First-principles data

When tetrakis(tert-butoxo)hafnium adsorbed on a full inhibitor layer of 3-hexyne (bound by hexyne → C6H9* + ½ H2; 2.7 per nm²) on bare Cu(111) surface (A = 1.48 nm², P = 10 Pa) is calculated with transition-state theory on rev-vdW-DF2//r2SCAN+rVV10 (remark: not checked against measurements; the inhibitors move aside, over an unknown barrier; with estimated vibrations), the log10 of the equilibrium fractional coverage of the molecular (non-dissociated) precursor state at 250 °C, ignoring its reactions is -9.3. When polar orthorhombic (Pca21) ZrO2 with Te on 3.12% of the cation sites (stress-free, one quasi-random Zr31TeO64 cell, uniform polarization reversal with the polar and spacer layers swapping roles) is calculated with r2SCAN (remark: the same calculation in r2SCAN+rVV10 missed its lab check; another path to the same state is lower; real films switch at far lower fields), the forward intrinsic coercive field (maximum-slope estimate from the switching path) is 14.1 MV/cm and the backward intrinsic coercive field (maximum-slope estimate from the switching path) is 14.1 MV/cm. When interstitial C in α-GeTe (R3m) is calculated with r2SCAN+rVV10, the net atomic charge of C from Bader analysis, defect charge state -2 is -1.41 e. When *CH3NC(CH3)NCH2 → *CH3NC(CH3)NCH + *H over Ir(111) is calculated with harmonic transition-state theory on r2SCAN+rVV10//rev-vdW-DF2 (remark: the same calculation in rev-vdW-DF2 missed its lab check on barriers), the base-10 logarithm of the forward reaction rate constant in s⁻¹ at 200 °C is 5.8, the base-10 logarithm of the forward reaction rate constant in s⁻¹ at 300 °C is 7.0, the base-10 logarithm of the forward reaction rate constant in s⁻¹ at 400 °C is 7.9, the log10 of the reverse reaction rate per site in s⁻¹ at unit coverages and 300 °C is 6.1 and the log10 of the reactive sticking probability at 300 °C is 0.0. We ran B2GP-PLYP-D3(BJ)//ωB97X-D3(BJ) on the gas-phase dissociative ionization e⁻ + TiCl3Br → TiCl3⁺ + Br + 2 e⁻ (remark: not checked against measurements) and found that its thermochemical threshold Eth(0 K) is 12.17 eV. When the palladium adatom on a (10-10)-oriented, Pd/Si-terminated surface of Fe2P-structure Pd2Si (unreconstructed surface, lowest-energy termination) is calculated with r2SCAN (remark: not checked against measurements; the vibrations may not be converged with the k-points; a lower path may exist; the crystal distorts easily, so it may depend on the cell; may be far off, as the crystal is nearly unstable), the attempt frequency ν0 (Vineyard) across [001] is 1.2 THz. We ran RPBE on F sitting interstitially at the (211) twin boundary in MoSi2 (C11b structure) (solute concentration at the boundary of 1 atom/0.85 nm²) (remark: not checked against measurements) and found that its ΔW_sep per solute atom (Rice-Wang), solute at the most stable site of either fracture surface, negative for embrittlement is -3.66 eV. We ran r2SCAN+rVV10//rev-vdW-DF2 on adsorbed MoO2Br2 on Mo(110) with preadsorbed NH at 7.1 per nm² (1.12 nm² surface supercell) (remark: the same calculation in rev-vdW-DF2 missed its lab check on clean surfaces; the layer rearranges into a higher form than its reference, and a lower one may exist; it may split as it lands; the layer has a lower arrangement that the search missed; the search may have missed a lower arrangement of the layer) and found that its change in adsorbate binding energy from the clean surface (positive = weakened, negative = strengthened) is 0.70 eV. We ran r2SCAN+rVV10 on layered hexagonal Al0.67Sc0.33N alloyed with Mg and Hf (8.33% and 8.33% of the cation sublattice, respectively), flat layers imposed (no applied stress, one SQS realization with cell contents Al24Sc16Hf4Mg4N48) (remark: not checked against measurements) and found that its cell parameter a is 3.488 Å and its unit-cell edge c is 4.354 Å. When a surface Zr atom (bonded to 6 O, and to F of the adsorbate; 1.5 Å below the adsorbate-free surface's top heavy atom; one of 2 alike) beside reacted ClF3 (split into ClF (on O) and 2 × F (on Zr)) on hydroxylated (-111) surface of monoclinic ZrO2 with 4.5 bridging OH groups per nm² (surface concentration Γ = 0.75 nm⁻²) is calculated with r2SCAN ΔSCF on r2SCAN+rVV10 geometries (remark: its lab check passed, but had no case like this; other products may be lower; less sure for a transition metal in a compound), the ΔBE(Zr 3d5/2) vs. the substrate peak is 0.12 eV, the ΔBE_initial(Zr 3d5/2) vs. substrate peak is -0.07 eV and the relaxation contribution to the Zr 3d5/2 chemical shift with respect to the substrate peak is 0.19 eV. When the reaction IrCp(CO)* → Ir(Cp)* + CO* on Al/Ir-terminated IrAl(110) is calculated with rev-vdW-DF2, the iridium-carbon distance in the activated complex (bond being broken) is 2.65 Å, the absolute value of the transition-state imaginary frequency, frozen slab is 65 cm⁻¹, the net atomic Bader charges summed over the adsorbate in the transition state is -0.93 e and the ZPE correction to the forward barrier is 0.00 eV. We ran r2SCAN on B on C's site next to N on C's site in 4H-SiC (P63mc) (4H polytype, charge 0, on the C site with 4 Si at 1.89 Å and the C site with 4 Si at 1.88 to 1.90 Å, atom: B with 4 Si at 1.89 to 1.93 Å, part of the defect) and found that its ground-state q_Bader(B) is -2.62 e.